HSE06 ΔSCF on r²SCAN geometries predicts that an In atom (neighbours O at 2.05, 2.10, 2.16, 2.20 and 2.30 Å; nearest metal Zn at 3.02 Å) in a-InGaZnO₄ (cooling rate 3 K/ps) (melt-quench model no. 8, without defects) (remark: not checked against measurements; a learned potential made the glass) has a XPS chemical shift ΔE_b of the In 3d level relative to its mean in the defect-free film of 0.39 eV.
r²SCAN ΔSCF gives an In atom (with a share of the trapped electrons; neighbours O at 2.11, 2.16 and 2.21 Å; nearest metal Ga at 2.68 Å; 3.5 Å from the defect) at interstitial H (charge -1; as a hydroxyl; nearest metals Ga at 2.4 Å, In at 2.6 Å, Ga at 2.6 Å, In at 3.0 Å and Zn at 3.1 Å) in amorphous In-Ga-Zn oxide (In:Ga:Zn = 2:3:1) (remark: not checked against measurements; a learned potential made the glass; metals trap two of the electrons, and in HSE06 such forms are almost never as stable as charge +1; without the cell's charged background, about 0.2 eV higher per unit of positive charge) a XPS chemical shift ΔE_b of the In 3d level relative to its mean in the defect-free film of -0.38 eV.
r²SCAN ΔSCF predicts that a metal with a share of the trapped electrons at an O vacancy (charge 0) in amorphous In-Zn oxide (In:Zn = 1:2) (remark: not checked against measurements; a learned potential made the glass; some sites may ionize in a larger cell; some sites aren't minima in HSE06; some sites include a lasting rearrangement of the glass) has a mean In 3d core-level binding-energy shift over the 3 sites bonded to 5 O (relative to the In mean in the defect-free film) of -0.48 eV.
r²SCAN ΔSCF on HSE06 geometries predicts that an In atom (bonded to 3 O at 2.11 to 2.24 Å and 1 Zn at 2.76 Å; 1.6 Å from the defect's centre; 1.4 Å into the amorphous InGa3Zn2O8 from the interface) at an O vacancy (charge 0; 2.5 Å into the amorphous InGa3Zn2O8 from the interface) in a stack of a-HfO₂ on a-InGa₃Zn₂O₈ (remark: atoms' shifts narrowly missed their lab check; one small model of the interface) has an In 3d core-level shift relative to the same atom in the defect-free structure of 0.17 eV.